r2SCAN meta-GGA gives LaGeNO2 (space group Pmma) an average volume per atom of 11.5 Å3/atom.

DFT (PBE) predicts that CaMgTa2N4 (space group I-4m2) has an average volume per atom of 11.2 Å3/atom.

DFT (PBE) predicts that Ru2CoNiAl4 (space group R-3m) ([0001] axis strained by +3.6%, remaining dimensions unchanged) has an average nearest-neighbor distance of 2.543 Å, a shortest center-to-vertex distance in the Co coordination polyhedron of 2.540 Å and a longest center-to-vertex distance in the Co coordination polyhedron of 2.613 Å.

vdW-DF-cx gives Bi2TiAlO6 (space group P4/mmm) an E_form of -2.33 eV per atom.